DFT-PBEsol run on rhombohedral CuPt₃Y₂ in #166, lattice parameters set to Y₂Ru₃Cu values finished: mean NN distance = 2.758 Å, avg. NN distance at the Pt site (6 neighbors) = 2.612 Å
DFT-r2SCAN run on cubic GaCoFeV in #216, +1.6% biaxial strain parallel to (001), zero out-of-plane strain (remark: doubtful) finished: mean NN distance = 2.497 Å, smallest first-neighbour distance of gallium = 2.497 Å, longest Ga–X distance (X = first-shell neighbor) = 2.497 Å
DFT-PBEsol run on BaMn2Sb2 in I4/mmm, +3% uniaxial strain along [100], other dimensions held (remark: not the ground state) finished: mean NN distance = 2.848 Å, smallest first-neighbour distance of antimony = 2.656 Å, longest Sb–X distance (X = first-shell neighbor) = 2.670 Å
DFT-HSE06 run on β-cristobalite SiO2 in I-42d, +1.5% shear strain between [110] and [001] finished: mean NN distance = 1.609 Å, smallest first-neighbour distance of silicon = 1.609 Å, longest Si–X distance (X = first-shell neighbor) = 1.610 Å
DFT-r2SCAN run on hexagonal CdCaOS in #186, lattice parameters set to CaCdOSe values finished: mean NN distance = 2.319 Å, avg. NN distance at the S site (3 neighbors) = 2.579 Å
DFT-r2SCAN run on CoPtGe in F-43m, on the lattice of RhPtGe finished: mean NN distance = 2.491 Å, avg. NN distance at the Co site (4 neighbors) = 2.491 Å
DFT-PBEsol run on orthorhombic YSi (yttrium monosilicide) in #63, lattice parameters set to YGa values finished: mean NN distance = 2.802 Å, avg. NN distance at the Si site (2 neighbors) = 2.593 Å
DFT-r2SCAN run on rhombohedral GaY₂Te in #166, lattice parameters set to La₂GaTe values finished: mean NN distance = 3.166 Å, avg. NN distance at the Y site (6 neighbors) = 3.218 Å
DFT-r2SCAN run on hexagonal ZnAu in #187, lattice parameters set to AuAl values finished: mean NN distance = 2.658 Å, avg. NN distance at the Zn site (8 neighbors) = 2.694 Å
DFT-r2SCAN run on Cu3Ti-type SnCu₃, +1.6% biaxial strain parallel to (001), zero out-of-plane strain finished: mean NN distance = 2.628 Å, smallest first-neighbour distance of tin = 2.739 Å, longest Sn–X distance (X = first-shell neighbor) = 2.790 Å
DFT-r2SCAN run on trigonal In₂Pd₄Mg₃ in #164, lattice parameters set to Mg₃Pd₄Al₂ values finished: mean NN distance = 2.663 Å, avg. NN distance at the In site (7 neighbors) = 2.702 Å
DFT-r2SCAN run on trigonal W₃Ta₂Hf in #164, lattice parameters set to TiTa₂W₃ values finished: mean NN distance = 2.725 Å, avg. NN distance at the Hf site (8 neighbors) = 2.788 Å